Simulation summary

Task: estimate the r2SCAN ΔSCF result for a metal with a share of the trapped electrons at interstitial H (charge -1; with two electrons trapped on metals) in amorphous-phase InGaZnO4 (remark: not checked against measurements; a learned potential made the glass; some sites may ionize in a larger cell; some sites aren't minima in HSE06; most sites include a lasting rearrangement of the glass; most sites are probably less stable than at charge +1).
Answer: scatter (1σ) of the core-level In 3d binding-energy shift (over 67 sites where that is In) 0.27 eV and scatter (1σ) of the core-level Zn 2p binding-energy shift (over 23 sites where that is Zn) 0.32 eV